Calculated properties

ωB97X-D3(BJ) predicts that gaseous ZrCl3(OCH2CF3)⁻ (doublet, anion of: trichloro(2,2,2-trifluoroethoxo)zirconium) has a largest Cl–Zr–O bond angle of 140 °.